Simulation summary

Within rev-vdW-DF2//r2SCAN+rVV10, the ligand transfer F* + TiCl4 → Cl* + TiFCl3, which hands Cl to a top Ga atom (originally bonded to 3 F and 2 O; already with 1 Cl in place of as many F) on fluorinated β-Ga2O3(010), with 11.6 F per nm² (1.37 nm² cell) (remark: not checked against measurements; the ligand ends on another atom; the surface is metastable, as it has a lower form) is found to have a reaction energy from the most stable bound state found to the separated products of 1.03 eV.
The band of the skeletal bend at CH bonded to two C and Ir (mixed with the antisymmetric Ir-C stretch of CH bonded to two C and Ir; the 3rd highest in wavenumber of 4 such; one mode per cell) at the reacting site after the step RuCp2 → Ru(C5H5)* + C5H5* on bare Ir(111) (1.0 nm² cell) was studied in rev-vdW-DF2 (remark: such values missed their lab check in r2SCAN+rVV10; the product may have lower forms), where its harmonic wavenumber equals 585 cm^-1.
An O atom (bonded to 1 In and 2 Ga; 1.50 Å from the defect) at interstitial H (charge -1; as a hydroxyl; nearest metals Ga at 2.3 Å, Ga at 2.4 Å, In at 2.7 Å, In at 2.8 Å and In at 3.0 Å) in non-crystalline In–Ga–Zn oxide with [In]:[Ga]:[Zn] = 2:3:1 was studied in r²SCAN (remark: such values missed their lab check; a learned potential made the glass; metals trap two of the electrons, and in HSE06 such forms are almost never as stable as charge +1; includes a lasting rearrangement of the glass), where its ¹⁷O quadrupolar coupling constant C_Q equals 4.31 MHz and its asymmetry η_Q of the quadrupole coupling tensor equals 0.61.
An Ag_Al center in AlN (total magnetization (μB): 1 for q = -1, 0 for q = -2) was studied in r²SCAN (remark: the carrier changes its orbital on the way; from an extrapolated curve; such barriers missed their lab check, and real ones can be far lower), where its classical hole capture barrier at charge -2 from the configuration coordinate diagram equals 0.77 eV.